Calculated properties

* Ba3In2TeO9 (Immm, orthorhombic): r²SCAN 44 component of the elastic stiffness tensor in Voigt notation 78.1 GPa, 55 component of the elastic stiffness tensor in Voigt notation 72.1 GPa, 66 component of the elastic stiffness tensor in Voigt notation 75.1 GPa
* BaAu2Al (Pnma, orthorhombic): r²SCAN ρλ along the worst axis 39.6 ×10⁻¹⁶ Ω m²